DFT results

At the r²SCAN level, a dilute S solute in rock-salt TiN in Fm-3m (remark: it replaces N; with a chemical potential of -2.92 eV for the replaced atom) shows an E_sol relative to the pure solute element of 0.24 eV. According to r2SCAN+rVV10 with HSE06 band edges, Mg(Al) in InAlTe3 in Cc has a transition level ε(-/0) measured from the VBM of 0.07 eV and a transition level ε(-/0) measured down from the CBM of 1.53 eV. According to r2SCAN+rVV10, SnSb2Te4 in R-3m has a layer exfoliation energy of 19.4 meV Å⁻², an exfoliation energy E_exf of 45 meV/atom and a monolayer IP of 4.94 eV. According to r²SCAN, a Ta4Rh5Sb5(110) slab in I-4 (terminated by a half-occupied layer of Sb over Rh) has a surface energy per unit area of 1.62 J m⁻². At the r2SCAN with HSE06 band edges level, Sb(Te) in Mg3TeO6 in R-3 (Wyckoff site 3a, x = 0, y = 0, z = 0) (remark: further charges may be stable) shows a transition level ε(-/0) measured from the VBM of 1.51 eV and a transition level ε(-/0) measured down from the CBM of 3.59 eV. According to r2SCAN+rVV10, neutral V(Sn) in PbSnTe2 in R3m (at the Sn-rich extreme) has a formation energy before geometry optimization of 0.93 eV and a ΔM_net of 0.0 Bohr magnetons. At the r2SCAN+rVV10 level, an In4As3Te(101) slab in I-42m (terminated by a half-occupied layer of Te over In) shows a work function φ of 4.27 eV. At the r²SCAN level, a triclinic BiNbO4(010) slab (terminated by 2 O over Bi, from the bulk band edges) shows an electron affinity of 2.85 eV.